DFT results

- amorphous Ga2O3, 108 O atoms, defect-free, quenched sample 2: LAK on r²SCAN geometries (remark: such values missed their lab check; a learned potential made the glass) mean size of the quadrupole coupling C_Q of ¹⁷O (over all) 4.68 MHz, mean size of the quadrupole coupling C_Q of ¹⁷O (over the 3 bonded to 2 metals) 5.09 MHz, mean size of the quadrupole coupling C_Q of ¹⁷O (over the 93 bonded to 3 metals) 4.96 MHz, mean size of the quadrupole coupling C_Q of ¹⁷O (over the 12 bonded to 4 metals) 2.38 MHz
- InGaZnO4 in a low-density amorphous state at 5.24 g/cm³, 96 O atoms, defect-free, quenched sample 8: HSE06 on r²SCAN geometries (remark: such values missed their lab check; a learned potential made the glass) mean size of the quadrupole coupling C_Q of ¹⁷O (over all) 4.27 MHz, mean size of the quadrupole coupling C_Q of ¹⁷O (over the 68 bonded to 3 metals) 5.06 MHz, mean size of the quadrupole coupling C_Q of ¹⁷O (over the 28 bonded to 4 metals) 2.36 MHz
- amorphous oxide of In and Zn in the atomic ratio 1:1, 90 O atoms, defect-free, quenched sample 2: r²SCAN (remark: such values missed their lab check; a learned potential made the glass) mean size of the quadrupole coupling C_Q of ¹⁷O (over all) 2.67 MHz, mean size of the quadrupole coupling C_Q of ¹⁷O (over the 15 bonded to 3 metals) 4.56 MHz, mean size of the quadrupole coupling C_Q of ¹⁷O (over the 75 bonded to 4 metals) 2.29 MHz
- amorphous 2:1:1 indium-gallium-zinc oxide, 99 O atoms, defect-free, quenched sample 6: r²SCAN (remark: such values missed their lab check; a learned potential made the glass) mean size of the quadrupole coupling C_Q of ¹⁷O (over all) 3.43 MHz, mean size of the quadrupole coupling C_Q of ¹⁷O (over the 44 bonded to 3 metals) 4.49 MHz, mean size of the quadrupole coupling C_Q of ¹⁷O (over the 55 bonded to 4 metals) 2.59 MHz
- amorphous 2:2:1 indium-gallium-zinc oxide, 98 O atoms, defect-free, quenched sample 3: HSE06 on r²SCAN geometries (remark: such values missed their lab check; a learned potential made the glass) mean size of the quadrupole coupling C_Q of ¹⁷O (over all) 4.02 MHz, mean size of the quadrupole coupling C_Q of ¹⁷O (over the 54 bonded to 3 metals) 5.12 MHz, mean size of the quadrupole coupling C_Q of ¹⁷O (over the 41 bonded to 4 metals) 2.67 MHz, mean size of the quadrupole coupling C_Q of ¹⁷O (over the 3 bonded to 5 metals) 2.48 MHz
- amorphous oxide of Ga and Zn in the atomic ratio 2:1, 96 O atoms, defect-free, quenched sample 2: r²SCAN with semicore states (remark: such values missed their lab check; a learned potential made the glass) mean size of the quadrupole coupling C_Q of ¹⁷O (over all) 4.78 MHz, mean size of the quadrupole coupling C_Q of ¹⁷O (over the 76 bonded to 3 metals) 5.10 MHz, mean size of the quadrupole coupling C_Q of ¹⁷O (over the 18 bonded to 4 metals) 3.35 MHz
- amorphous 1:2:1 indium-gallium-zinc oxide, defect-free: HSE06 on r²SCAN geometries (remark: such values missed their lab check; a learned potential made the glass) mean size of the quadrupole coupling C_Q of ¹⁷O (mean over 4 quenched samples) 4.30 MHz, mean size of the quadrupole coupling C_Q of ¹⁷O (lowest of 4 quenched samples) 4.15 MHz, mean size of the quadrupole coupling C_Q of ¹⁷O (highest of 4 quenched samples) 4.50 MHz, scatter (1σ) of the mean size of the quadrupole coupling C_Q of ¹⁷O (over 4 quenched samples) 0.17 MHz, mean size of the quadrupole coupling C_Q of ⁶⁷Zn (mean over 4 quenched samples) 23.9 MHz, mean size of the quadrupole coupling C_Q of ⁶⁷Zn (lowest of 4 quenched samples) 22.1 MHz
- amorphous In-Ga-Zn oxide (In:Ga:Zn = 5:1:6), 90 O atoms, defect-free, quenched sample 1: HSE06 on r²SCAN geometries (remark: such values missed their lab check; a learned potential made the glass) mean size of the quadrupole coupling C_Q of ¹⁷O (over all) 3.03 MHz, mean size of the quadrupole coupling C_Q of ¹⁷O (over the 17 bonded to 3 metals) 4.18 MHz, mean size of the quadrupole coupling C_Q of ¹⁷O (over the 72 bonded to 4 metals) 2.77 MHz
- amorphous oxide of Ga and Zn in the atomic ratio 1:1, 90 O atoms, defect-free, quenched sample 2: r²SCAN (remark: such values missed their lab check; a learned potential made the glass) mean size of the quadrupole coupling C_Q of ¹⁷O (over all) 4.23 MHz, mean size of the quadrupole coupling C_Q of ¹⁷O (over the 59 bonded to 3 metals) 4.93 MHz, mean size of the quadrupole coupling C_Q of ¹⁷O (over the 31 bonded to 4 metals) 2.90 MHz
- amorphous 5:1:3 indium-gallium-zinc oxide, 96 O atoms, defect-free, quenched sample 3: HSE06 on r²SCAN geometries (remark: such values missed their lab check; a learned potential made the glass) mean size of the quadrupole coupling C_Q of ¹⁷O (over all) 3.07 MHz, mean size of the quadrupole coupling C_Q of ¹⁷O (over the 31 bonded to 3 metals) 4.51 MHz, mean size of the quadrupole coupling C_Q of ¹⁷O (over the 65 bonded to 4 metals) 2.38 MHz
- amorphous 4:2:3 indium-gallium-zinc oxide, defect-free: HSE06 on r²SCAN geometries (remark: such values missed their lab check; a learned potential made the glass) mean size of the quadrupole coupling C_Q of ¹⁷O (mean over 6 quenched samples) 3.59 MHz, mean size of the quadrupole coupling C_Q of ¹⁷O (lowest of 6 quenched samples) 3.46 MHz, mean size of the quadrupole coupling C_Q of ¹⁷O (highest of 6 quenched samples) 3.77 MHz, scatter (1σ) of the mean size of the quadrupole coupling C_Q of ¹⁷O (over 6 quenched samples) 0.12 MHz, mean size of the quadrupole coupling C_Q of ⁶⁷Zn (mean over 6 quenched samples) 22.2 MHz, mean size of the quadrupole coupling C_Q of ⁶⁷Zn (lowest of 6 quenched samples) 20.1 MHz
- amorphous 2:1:2 indium-gallium-zinc oxide, 91 O atoms, defect-free, quenched sample 3: HSE06 on r²SCAN geometries (remark: such values missed their lab check; a learned potential made the glass) mean size of the quadrupole coupling C_Q of ¹⁷O (over all) 3.26 MHz, mean size of the quadrupole coupling C_Q of ¹⁷O (over the 28 bonded to 3 metals) 4.68 MHz, mean size of the quadrupole coupling C_Q of ¹⁷O (over the 62 bonded to 4 metals) 2.63 MHz
- amorphous In2O3, 108 O atoms, defect-free, quenched sample 2: r²SCAN with semicore states (remark: such values missed their lab check; a learned potential made the glass) mean size of the quadrupole coupling C_Q of ¹⁷O (over all) 3.30 MHz, mean size of the quadrupole coupling C_Q of ¹⁷O (over the 45 bonded to 3 metals) 4.76 MHz, mean size of the quadrupole coupling C_Q of ¹⁷O (over the 62 bonded to 4 metals) 2.27 MHz
- amorphous 3:1:2 indium-gallium-zinc oxide, 96 O atoms, defect-free, quenched sample 2: r²SCAN (remark: such values missed their lab check; a learned potential made the glass) mean size of the quadrupole coupling C_Q of ¹⁷O (over all) 3.21 MHz, mean size of the quadrupole coupling C_Q of ¹⁷O (over the 32 bonded to 3 metals) 4.52 MHz, mean size of the quadrupole coupling C_Q of ¹⁷O (over the 64 bonded to 4 metals) 2.55 MHz
- amorphous oxide of Ga and Zn in the atomic ratio 1:2, 84 O atoms, defect-free, quenched sample 1: HSE06 on r²SCAN geometries (remark: such values missed their lab check; a learned potential made the glass) mean size of the quadrupole coupling C_Q of ¹⁷O (over all) 3.74 MHz, mean size of the quadrupole coupling C_Q of ¹⁷O (over the 40 bonded to 3 metals) 4.77 MHz, mean size of the quadrupole coupling C_Q of ¹⁷O (over the 44 bonded to 4 metals) 2.80 MHz
- amorphous 10:1:1 indium-gallium-zinc oxide, defect-free: r²SCAN with semicore states (remark: such values missed their lab check; a learned potential made the glass) mean size of the quadrupole coupling C_Q of ¹⁷O (mean over 4 quenched samples) 3.04 MHz, mean size of the quadrupole coupling C_Q of ¹⁷O (lowest of 4 quenched samples) 2.94 MHz, mean size of the quadrupole coupling C_Q of ¹⁷O (highest of 4 quenched samples) 3.15 MHz, scatter (1σ) of the mean size of the quadrupole coupling C_Q of ¹⁷O (over 4 quenched samples) 0.09 MHz, mean size of the quadrupole coupling C_Q of ⁶⁷Zn (mean over 4 quenched samples) 21.8 MHz, mean size of the quadrupole coupling C_Q of ⁶⁷Zn (lowest of 4 quenched samples) 15.8 MHz
- amorphous 1:4:1 indium-gallium-zinc oxide, 102 O atoms, defect-free, quenched sample 2: HSE06 on r²SCAN geometries (remark: such values missed their lab check; a learned potential made the glass) mean size of the quadrupole coupling C_Q of ¹⁷O (over all) 4.63 MHz, mean size of the quadrupole coupling C_Q of ¹⁷O (over the 74 bonded to 3 metals) 5.19 MHz, mean size of the quadrupole coupling C_Q of ¹⁷O (over the 27 bonded to 4 metals) 3.05 MHz
- amorphous 1:1:4 indium-gallium-zinc oxide, 84 O atoms, defect-free, quenched sample 3: HSE06 on r²SCAN geometries (remark: such values missed their lab check; a learned potential made the glass) mean size of the quadrupole coupling C_Q of ¹⁷O (over all) 3.22 MHz, mean size of the quadrupole coupling C_Q of ¹⁷O (over the 21 bonded to 3 metals) 4.84 MHz, mean size of the quadrupole coupling C_Q of ¹⁷O (over the 63 bonded to 4 metals) 2.67 MHz
- amorphous oxide of Ga and Zn in the atomic ratio 5:1, 102 O atoms, defect-free, quenched sample 2: HSE06 on r²SCAN geometries (remark: such values missed their lab check; a learned potential made the glass) mean size of the quadrupole coupling C_Q of ¹⁷O (over all) 5.07 MHz, mean size of the quadrupole coupling C_Q of ¹⁷O (over the 3 bonded to 2 metals) 5.35 MHz, mean size of the quadrupole coupling C_Q of ¹⁷O (over the 89 bonded to 3 metals) 5.28 MHz, mean size of the quadrupole coupling C_Q of ¹⁷O (over the 10 bonded to 4 metals) 3.05 MHz
- amorphous oxide of In and Ga in the atomic ratio 1:5, 108 O atoms, defect-free, quenched sample 2: r²SCAN (remark: such values missed their lab check; a learned potential made the glass) mean size of the quadrupole coupling C_Q of ¹⁷O (over all) 4.83 MHz, mean size of the quadrupole coupling C_Q of ¹⁷O (over the 91 bonded to 3 metals) 5.20 MHz, mean size of the quadrupole coupling C_Q of ¹⁷O (over the 17 bonded to 4 metals) 2.80 MHz
- amorphous In-Ga-Zn oxide (In:Ga:Zn = 1:3:6), 84 O atoms, defect-free, quenched sample 3: LAK on r²SCAN geometries (remark: such values missed their lab check; a learned potential made the glass) mean size of the quadrupole coupling C_Q of ¹⁷O (over all) 3.54 MHz, mean size of the quadrupole coupling C_Q of ¹⁷O (over the 42 bonded to 3 metals) 4.50 MHz, mean size of the quadrupole coupling C_Q of ¹⁷O (over the 42 bonded to 4 metals) 2.58 MHz
- amorphous 1:3:2 indium-gallium-zinc oxide, 96 O atoms, defect-free, quenched sample 1: r²SCAN with semicore states (remark: such values missed their lab check; a learned potential made the glass) mean size of the quadrupole coupling C_Q of ¹⁷O (over all) 4.26 MHz, mean size of the quadrupole coupling C_Q of ¹⁷O (over the 68 bonded to 3 metals) 4.89 MHz, mean size of the quadrupole coupling C_Q of ¹⁷O (over the 28 bonded to 4 metals) 2.71 MHz
- amorphous 2:3:1 indium-gallium-zinc oxide, 102 O atoms, defect-free, quenched sample 2: r²SCAN with semicore states (remark: such values missed their lab check; a learned potential made the glass) mean size of the quadrupole coupling C_Q of ¹⁷O (over all) 4.17 MHz, mean size of the quadrupole coupling C_Q of ¹⁷O (over the 64 bonded to 3 metals) 5.04 MHz, mean size of the quadrupole coupling C_Q of ¹⁷O (over the 37 bonded to 4 metals) 2.63 MHz
- amorphous oxide of In and Zn in the atomic ratio 2:1, 96 O atoms, defect-free, quenched sample 2: HSE06 on r²SCAN geometries (remark: such values missed their lab check; a learned potential made the glass) mean size of the quadrupole coupling C_Q of ¹⁷O (over all) 2.79 MHz, mean size of the quadrupole coupling C_Q of ¹⁷O (over the 20 bonded to 3 metals) 4.41 MHz, mean size of the quadrupole coupling C_Q of ¹⁷O (over the 75 bonded to 4 metals) 2.35 MHz